DFT results

| formula | system | method | remark | segregation energy from a substitutional site in bulk Ru (negative if bound) [eV] |
|---|---|---|---|---|
| Pd atom at the [1-210]-axis symmetric tilt grain boundary on the (10-11) plane of hcp Ru | Ru substitutional site, 1.9 Å off the boundary plane, 1 solute/0.66 nm² | r2SCAN | this method missed its lab check | -0.13 |